HSE06 hybrid DFT predicts that the (111) surface of Cs2PoI6 (Fm-3m) (13.5 Å film) has an electron affinity (EA) of 3.84 eV.